Q: What does HSE06+D3(BJ) give for Zr2TiS3H3I3 (Cm)?
A: The volume per atom is 17.6 Å³ per atom.

Q: What does r2SCAN meta-GGA give for As3B3In2Sb2 (Imm2) (pressurized to 16 GPa)?
A: The volume per atom is 17.9 Å³ per atom.

Task: estimate the HSE06 hybrid DFT result for Cr3NPd (Pm-3m).
Answer: volume per atom 10.9 Å³ per atom

Task: estimate the HSEsol result for BC4CuN4 (P-43m) (-1.5% [001] uniaxial strain).
Answer: volume per atom 15.6 Å³ per atom